Simulation summary

Compound & Space group & System & Functional & Remark & Result \\
\hline
SiC & - & Sn migration by the interstitial mechanism, 3C, charge +2 & RPA+ on HSE06's orbitals & The final single points moved r2SCAN's barrier by +0.29 eV, so it depends on the k-points, or on which electronic state a run finds; In r2SCAN another form that isn't compact lies up to 0.3 eV below the one that the barrier counts from; At the lowest form or the saddle a carrier is only weakly bound, and spreads over much of the supercell; At the highest saddle the closed shell isn't the lowest electronic state; r2SCAN's value in the smaller cell, where this and the later corrections are taken, differs from the larger cell's by 0.20 eV; HSE06's gap at that k-point is only 0.48 eV in one structure, and the RPA is unsure at small gaps; The program warned of gap_may_close; this method missed its lab check & migration barrier (in all three dimensions) 3.87 eV \\
GeO2 & P3121 & Ga migration by the interstitial mechanism, α-quartz, charge +1 & r²SCAN & The lowest form's or the saddle's largest moves, in the smaller cell and then in HSE06, add up to over 0.8 Å, so HSE06's value is less sure & migration barrier (along [0 0 1]) 1.12 eV; upper bound on the migration barrier (in all three dimensions) 2.26 eV \\
zinc(II) oxide (ZnO) & - & Zn-vacancy-assisted migration of Zn-site Be, charge state -2 & r²SCAN & this method missed its lab check & migration barrier (in all three dimensions) 1.64 eV \\
Ga4AsP3 & P-43m, no. 215 & migration of the Ga interstitial, ion charge: 3, path: the easiest & HSE06 on a learned potential's paths & - & migration barrier 0.82 eV \\
aluminum nitride (AlN) & - & migration of the Co interstitial, charge state +1, unpaired electrons: 2 & RPA+ on r²SCAN's orbitals & this method missed its lab check & migration barrier (within the (0 0 1) plane) 1.64 eV \\
aluminum arsenide (AlAs) & - & migration of the Zr interstitial, charge state +1, unpaired electrons: 3 & r²SCAN & If the spin changes on the way, to 1 unpaired electrons, the barrier in r2SCAN could be as low as 1.82 eV & migration barrier (in all three dimensions) 2.31 eV \\
rhombohedral lanthanum aluminum oxide & - & migration of the B interstitial, charge state +3 & r²SCAN & this method missed its lab check & migration barrier (within the (0 0 1) plane) 1.64 eV \\
θ-aluminium oxide & C2/m, no. 12 & migration of the Br interstitial, charge state +1 & r²SCAN & - & migration barrier (along [0 1 0]) 0.27 eV; upper bound on the migration barrier (within the (2 0 -1) plane) 3.01 eV; upper bound on the migration barrier (in all three dimensions) 3.12 eV \\